DFT results

Within r2SCAN+rVV10 with HSE06 band edges, hexagonal BN (0001) on WS₂ (0001) is found to have a valence band offset of BN with respect to WS₂ of -0.761 eV and a conduction band offset of BN with respect to WS₂ of 3.25 eV.

the YScO₃ (100)/cubic La₂O₃ (110) interface, lattice match 2 was studied in r2SCAN+rVV10, where its work per unit area to separate the interface into two free surfaces equals 1.48 J/m², its d_min (film–substrate) equals 2.07 Å and its potential step due to the interface dipole equals 1.71 eV.